Simulation summary

- ZnGa2SiO6 in P-3m1: HSE06+D3(BJ) (remark: doubtful: it includes the strain energy of another functional's geometry) ΔHf -1.89 eV atom⁻¹
- B1 N4 P1 Si1 in No. 146, (10-10)-plane biaxial strain: +4.5%, cell clamped out of plane: r²SCAN+D4 strain energy per atom 73.74 meV/atom, average in-plane stress (tensile positive) 20.61 GPa
- Sc2Se2Te in Immm: DFT-r2SCAN lowest Γ-point phonon frequency excluding acoustic modes (imaginary reported as negative) 53.15 cm-1, directionally averaged lattice thermal conductivity κL at 300 K 6.399 W/m-K, mean phonon thermal conductivity κph at 300 K, excluding phonon-isotope scattering 6.496 W/m-K
- SrCaPt2Cd in Imm2: DFT-HSE06 electronic density of states near the Fermi level (within about 0.2 eV) 0.344 states/eV per atom, Hill-averaged shear modulus GH 29.17 GPa, polycrystalline Young's modulus (Hill) 76.86 GPa, Poisson's ratio (Voigt–Reuss–Hill average) 0.317, longitudinal wave speed cL in a polycrystal 3.525 km/s, polycrystalline transverse sound velocity 1.824 km/s
- Bi3 Sb1 Se4 Te2 in No. 8: optB86b-vdW (remark: doubtful: it includes the strain energy of another functional's geometry) ΔHf -0.31 eV atom⁻¹
- Ba1 Ca2 Pt1 Sr1 in No. 123: PET-OMat-S (machine-learned potential) C44 7.88 GPa, Poisson's ratio (Voigt–Reuss–Hill average) 0.270, longitudinal wave speed cL in a polycrystal 3.065 km/s, polycrystalline transverse sound velocity 1.720 km/s, elastic-constant Debye temperature TD 165.7 K
- In2Al2N3P in P3m1: rMS-RPBEl electronic density of states near the Fermi level (within about 0.2 eV) 0.163 states/eV per atom
- PbCdSn2Se4 in C2/m: DFT (LDA) ΔHf -0.42 eV atom⁻¹